{"compound": "amorphous-phase Ga₂O₃", "system": "O atom (bonded to 3 Ga; 2.57 Å from the defect) at interstitial H (charge +1; as a hydroxyl; nearest metals Ga at 2.5 Å, Ga at 2.5 Å, Ga at 2.6 Å, Ga at 2.8 Å and Ga at 2.8 Å)", "method": "r²SCAN", "remark": "such values missed their lab check; a learned potential made the glass", "C_Q(¹⁷O) [MHz]": 5.99, "quadrupole asymmetry parameter η": 0.28}